Computed values

When the conversion of AlCl* + H* to Al* + HCl* over the molybdenum (321) surface is calculated with rev-vdW-DF2 (remark: this method puts whole depositions too far uphill), the reaction energy (each species adsorbed separately) is 2.30 eV.
When the reaction Ru(C6H6)(tmm)* → Ru(tmm)* + C6H6* on Ru(0001) (tmm: trimethylenemethane) is calculated with rev-vdW-DF2 (remark: this method puts whole depositions too far uphill), the reaction energy (each species adsorbed separately) is -2.85 eV.